A thin (010)-oriented layer of Ti5TaCo6 (thickness ≈ 12 Å, indexed as {110} in the underlying cubic cell) was studied in BLYP, where its workfunction equals 3.25 eV.
Within vdW-DF-cx, a neutral platinum antisite on the nickel site (Pt_Ni) (next to 4 Ni and 8 Pt) in MoPt4Ni3 [C2/m] (32-atom simulation cell, with respect to the elemental phases) (remark: doubtful: it includes the strain energy of another functional's geometry) is found to have an E_f of 0.12 eV.
Within r2SCAN+rVV10, a neutral germanium antisite on the aluminum site (Ge_Al) in Co2Al2Ge [P-3m1] (30-atom simulation cell, with respect to the elemental phases) is found to have an E_f of 0.27 eV.
Within r2SCAN+D3(BJ), a two-dimensional crystal of ordered InSe0.5S0.5 [Pmn2_1] (1-layer-thick film) is found to have an ionization potential of 6.41 eV.
Within HSE03, VFeP [Pnma] is found to have a DOS within ~0.4 eV of EF of 0.329 states/eV per atom.
Within HSE06, the (110) face of RuNi4Ga5 [P4/mmm] (8.3 Å thin film) is found to have a calculated bandgap of 0.00 eV.
Within HSE06, the (010) face of FeNb2O6 [C2/m] (5.6 Å thin film) is found to have a surface energy of 0.92 J/m^2.
The (001) surface of Ba2NiO4 [I4/mmm] (12.9 Å film) was studied in r2SCAN+rVV10, where its surface energy equals 0.51 J/m^2.
A thin (11-20)-oriented layer of Ba6Pd2Zn (approximately 8 Å thick, indexed in the unit cell of the ordered structure) was studied in HSE06 (remark: doubtful: this k-mesh is coarse for a metal), where its workfunction equals 2.21 eV.
A neutral antimony antisite on the scandium site (Sb_Sc) in ScZn2SbO6 [R3] (40-atom simulation cell, with respect to the elemental phases) was studied in HSE06 (remark: doubtful: it includes the strain energy of another functional's geometry), where its E_f equals 8.00 eV.
Within PET-OMat-S (machine-learned potential), AlIn2Ga3PAs5 [R3] is found to have a bulk modulus B of 58 GPa.
Within HSE06, Cs4STe [R-3m] is found to have a calculated bandgap of 2.57 eV.